Relaxed structures from a DFT study of Be on Ga's site next to F on N's site in GaN (P63mc)

They can include metastable forms, forms that only their symmetry keeps from distorting, and reference structures, such as a clean host or a free molecule. Many lattices were held, and may come from another functional. Learned potentials proposed many of the starting structures, and made any amorphous part.

A supercell with the defect (1 Be, 1 F, 35 Ga and 35 N atoms, charge -1), relaxed in r2SCAN:
72
Lattice="-7.9599 2.7574 5.1846 7.9599 -2.7574 5.1846 4.7759 8.2721 5.1846" pbc="T T T"
N -0.014 1.82 1.97
Ga -1.618 0.912 2.643
Ga 1.581 0.901 2.625
N 6.398 -1.819 4.5
N 1.573 0.767 4.575
N -1.68 0.884 4.589
N 4.784 0.921 4.558
N 0.019 3.6 4.556
N 3.169 3.632 4.559
N -3.196 3.697 4.552
Ga 3.155 7.374 5.118
Ga 4.809 -0.921 5.182
Ga -0.031 1.73 5.181
Ga 3.148 1.776 5.196
Ga 6.383 1.841 5.19
Ga -3.211 1.857 5.188
Ga -1.568 4.545 5.192
Ga 1.589 4.57 5.188
Ga 4.757 4.583 5.153
N 3.126 7.387 7.048
N 4.772 -0.912 7.14
N 0.003 1.839 7.135
N 6.369 1.834 7.142
N -3.205 1.852 7.14
N -1.587 4.585 7.15
N 4.778 4.605 7.136
N 7.945 4.6 7.137
N 6.352 7.346 7.133
N -0.003 7.353 7.132
N 3.184 1.856 7.152
N -4.79 4.588 7.155
N 1.598 4.615 7.153
Ga 4.714 6.467 7.571
Ga -1.598 0.897 7.716
Ga 9.575 3.69 7.715
Ga 1.593 0.927 7.778
Ga 4.772 0.924 7.785
Ga 7.965 0.909 7.786
Ga -3.186 3.678 7.79
Ga 0.011 3.673 7.785
Ga 3.192 3.698 7.809
Ga 6.38 3.671 7.795
Ga -4.782 6.429 7.78
Ga -1.589 6.431 7.783
Ga 7.96 6.427 7.788
Ga 1.589 6.461 7.822
Ga -0.005 9.193 7.781
F 4.08 6.874 9.405
N 1.615 0.963 9.742
N 6.442 3.592 9.729
N 9.571 3.639 9.681
N 0.04 3.702 9.742
N -1.603 6.434 9.738
N 8.051 6.398 9.724
N -3.202 9.199 9.713
N -0.028 9.21 9.733
N 3.284 3.784 9.758
N 1.591 6.529 9.769
Ga -1.603 10.138 10.336
Ga 0.013 1.855 10.375
Ga 3.211 1.915 10.381
Ga 8 4.56 10.353
Ga 1.65 4.679 10.366
Ga 4.986 4.757 10.401
Ga 6.326 7.084 10.402
Ga -0.017 7.37 10.372
Be 2.916 7.512 10.354
N 3.165 7.365 12.158
N 1.589 4.589 12.32
N 4.771 4.579 12.372
N 6.37 7.363 12.366
Ga 4.733 6.455 12.905

A supercell with the defect (1 Be, 1 F, 35 Ga and 35 N atoms, charge -1), relaxed in HSE06:
72
Lattice="-7.9599 2.7574 5.1846 7.9599 -2.7574 5.1846 4.7759 8.2721 5.1846" pbc="T T T"
N -0.013 1.821 1.97
Ga -1.618 0.91 2.641
Ga 1.581 0.901 2.623
N 6.398 -1.82 4.501
N 1.574 0.775 4.574
N -1.68 0.889 4.587
N 4.784 0.921 4.559
N 0.018 3.603 4.556
N 3.169 3.634 4.559
N -3.195 3.696 4.552
Ga 3.156 7.373 5.118
Ga 4.81 -0.921 5.182
Ga -0.032 1.733 5.181
Ga 3.15 1.779 5.195
Ga 6.383 1.841 5.19
Ga -3.211 1.856 5.188
Ga -1.568 4.545 5.19
Ga 1.589 4.572 5.187
Ga 4.757 4.583 5.151
N 3.129 7.386 7.048
N 4.773 -0.912 7.14
N 0.004 1.839 7.136
N 6.369 1.835 7.143
N -3.205 1.852 7.141
N 4.777 4.605 7.136
N 7.945 4.601 7.138
N 6.352 7.346 7.134
N -0.003 7.353 7.134
N 3.184 1.855 7.152
N -4.789 4.588 7.155
N -1.587 4.585 7.15
N 1.598 4.614 7.153
Ga 4.716 6.466 7.569
Ga -1.598 0.898 7.716
Ga 9.574 3.69 7.715
Ga 1.593 0.927 7.778
Ga 4.773 0.923 7.784
Ga 7.965 0.909 7.785
Ga -3.186 3.678 7.789
Ga 0.011 3.673 7.785
Ga 3.192 3.697 7.807
Ga 6.38 3.672 7.794
Ga -4.782 6.429 7.779
Ga -1.588 6.431 7.784
Ga 7.96 6.427 7.788
Ga 1.589 6.461 7.82
Ga -0.004 9.193 7.782
F 4.072 6.875 9.407
N 1.614 0.961 9.742
N 6.443 3.59 9.729
N 9.57 3.641 9.683
N 0.038 3.702 9.743
N -1.603 6.434 9.739
N 8.054 6.399 9.724
N -3.202 9.199 9.713
N -0.028 9.21 9.734
N 3.278 3.777 9.757
N 1.585 6.526 9.767
Ga -1.602 10.137 10.334
Ga 0.012 1.854 10.374
Ga 3.21 1.91 10.38
Ga 7.998 4.562 10.353
Ga 1.649 4.679 10.365
Ga 4.983 4.744 10.402
Ga 6.337 7.094 10.402
Ga -0.016 7.37 10.372
Be 2.916 7.512 10.352
N 3.163 7.366 12.166
N 1.59 4.589 12.321
N 4.773 4.578 12.373
N 6.372 7.363 12.367
Ga 4.735 6.455 12.901

A supercell with the defect (1 Be, 1 F, 35 Ga and 35 N atoms, charge -1), relaxed in PBEsol:
72
Lattice="-7.9599 2.7574 5.1846 7.9599 -2.7574 5.1846 4.7759 8.2721 5.1846" pbc="T T T"
N -0.014 1.821 1.97
Ga -1.616 0.91 2.645
Ga 1.583 0.903 2.622
N 6.398 -1.821 4.503
N 1.577 0.776 4.572
N -1.68 0.887 4.591
N 4.784 0.921 4.557
N 0.02 3.6 4.555
N 3.169 3.636 4.556
N -3.197 3.698 4.55
Ga 3.158 7.371 5.125
Ga 4.811 -0.921 5.183
Ga -0.032 1.732 5.18
Ga 3.15 1.78 5.194
Ga 6.382 1.841 5.189
Ga -3.212 1.858 5.188
Ga -1.568 4.543 5.19
Ga 1.588 4.572 5.188
Ga 4.757 4.584 5.152
N 4.773 -0.915 7.14
N 0.002 1.839 7.135
N 6.369 1.834 7.141
N -3.204 1.852 7.139
N 3.183 1.854 7.15
N -1.588 4.587 7.148
N 4.778 4.6 7.134
N 7.945 4.6 7.136
N 6.356 7.347 7.131
N -0.001 7.353 7.132
N 3.135 7.381 7.059
N -4.789 4.59 7.152
N 1.597 4.614 7.152
Ga 4.726 6.46 7.586
Ga -1.599 0.898 7.72
Ga 9.573 3.691 7.72
Ga 1.592 0.926 7.776
Ga 4.773 0.923 7.783
Ga 7.965 0.909 7.785
Ga -3.186 3.679 7.788
Ga 0.01 3.673 7.785
Ga 3.19 3.695 7.806
Ga 6.38 3.671 7.793
Ga -4.781 6.432 7.777
Ga -1.589 6.433 7.78
Ga 7.961 6.427 7.786
Ga 1.591 6.46 7.824
Ga -0.006 9.193 7.779
F 4.086 6.87 9.442
N 1.613 0.961 9.74
N 6.444 3.589 9.727
N 9.57 3.642 9.685
N 0.038 3.701 9.742
N -1.605 6.435 9.735
N 8.053 6.398 9.722
N -3.202 9.199 9.709
N -0.028 9.21 9.731
N 3.276 3.777 9.755
N 1.588 6.528 9.77
Ga -1.604 10.136 10.335
Ga 0.012 1.854 10.376
Ga 3.208 1.911 10.379
Ga 7.997 4.562 10.354
Ga 1.646 4.679 10.365
Ga 4.977 4.743 10.39
Ga 6.335 7.101 10.392
Ga -0.019 7.369 10.37
Be 2.912 7.514 10.367
N 3.16 7.368 12.163
N 1.589 4.591 12.32
N 4.772 4.583 12.363
N 6.368 7.362 12.357
Ga 4.731 6.457 12.901

A supercell with the defect (1 Be, 1 F, 35 Ga and 35 N atoms, charge -1), relaxed in RPBE:
72
Lattice="-7.9599 2.7574 5.1846 7.9599 -2.7574 5.1846 4.7759 8.2721 5.1846" pbc="T T T"
N -0.017 1.819 1.971
Ga 1.582 0.904 2.623
Ga -1.617 0.907 2.652
N 6.401 -1.821 4.501
N -3.198 3.699 4.55
N 1.573 0.763 4.573
N -1.686 0.877 4.599
N 4.784 0.922 4.559
N 0.02 3.594 4.556
N 3.168 3.631 4.556
Ga 3.159 7.372 5.126
Ga 4.813 -0.921 5.184
Ga -0.033 1.725 5.181
Ga 3.146 1.775 5.193
Ga 6.384 1.842 5.188
Ga -3.217 1.86 5.188
Ga -1.567 4.539 5.192
Ga 1.588 4.57 5.188
Ga 4.755 4.584 5.15
N 4.774 -0.916 7.141
N 0.002 1.84 7.136
N 6.369 1.833 7.14
N -3.205 1.854 7.14
N 3.183 1.855 7.15
N -1.588 4.587 7.15
N 4.779 4.597 7.134
N 7.944 4.601 7.136
N 6.358 7.347 7.132
N 0.001 7.352 7.131
N 3.139 7.379 7.062
N -4.79 4.59 7.152
N 1.597 4.617 7.153
Ga 4.731 6.456 7.59
Ga -1.6 0.896 7.717
Ga 9.575 3.693 7.716
Ga 1.591 0.926 7.775
Ga 4.772 0.923 7.782
Ga 7.965 0.908 7.786
Ga -3.187 3.68 7.79
Ga 0.011 3.673 7.786
Ga 3.189 3.695 7.807
Ga 6.381 3.669 7.794
Ga -4.782 6.433 7.775
Ga -1.59 6.435 7.776
Ga 7.961 6.427 7.788
Ga 1.592 6.461 7.83
Ga -0.009 9.193 7.775
F 4.084 6.87 9.467
N 1.616 0.965 9.74
N 6.445 3.585 9.727
N 9.574 3.639 9.682
N 0.043 3.705 9.744
N -1.605 6.435 9.733
N 8.057 6.398 9.723
N -3.202 9.199 9.706
N -0.032 9.213 9.729
N 3.285 3.788 9.756
N 1.594 6.538 9.777
Ga -1.606 10.14 10.334
Ga 0.013 1.856 10.377
Ga 3.211 1.92 10.378
Ga 8 4.559 10.352
Ga 1.651 4.685 10.365
Ga 4.985 4.76 10.38
Ga 6.325 7.084 10.383
Ga -0.021 7.372 10.37
Be 2.904 7.519 10.376
N 3.159 7.368 12.146
N 1.588 4.59 12.32
N 4.77 4.585 12.356
N 6.365 7.363 12.351
Ga 4.727 6.459 12.896
